compound & space group & case & experiment & theory & remark & result \\
\hline
TiTaZnC(11-20) surface & R3m & 4.6 Å slab & - & PBEsol & - & E_vac − E_F 3.69 eV \\
Cd4Al3GaBi4Te4 & R3m & - & - & HSE06 & - & calculated band gap 0.20 eV \\
CeAu4Zn2 & I4/mmm & Ni incorporated on the Au sublattice (Ni_Au), sublattice concentration 1/16 & - & PBEsol & - & unit-cell parameter a 6.857 Å; c-axis lattice parameter 5.266 Å; doped-site bond distance d_avg, averaged over the 11 nearest neighbours 2.802 Å; ΔV/V (per-atom volumes) -1.573 % \\
AuCuNi3Sn2(010) surface & Cm & 7.8 Å slab & - & HSE06 & - & density of states N(E) averaged over approximately E_F ± 0.2 eV 0.346 states/eV per atom \\
wolframite-type nickel molybdate & - & Cu incorporated on the Mo sublattice (Cu_Mo), sublattice concentration 1/4 & - & PBEsol & not the ground state; doubtful: the cell isn't fully relaxed & M_tot per cell 2.96 μB; maximum local spin moment 0.865 μB \\
α-quartz silica & P3_221 & - & bulk modulus = 37.4 GPa (quartz) & rigid-ion Morse (force field) & - & bulk modulus 38 GPa \\
zinc oxide (ZnO) & R3m & neutral H interstitial defect (H_i), 32 atoms per supercell & undoped ZnO (phase not stated): band gap = 3.2 eV (near room temperature) & HSE06 & - & calculated maximum gap around the Fermi energy 2.081 eV; calculated energy gap between occupied and unoccupied states 0.000 eV \\
Y2IrNi(110) surface & Fm-3m & 7.1 Å slab & - & MACE-MPA-0 (machine-learned potential) & - & surface energy 1.09 J/m^2 \\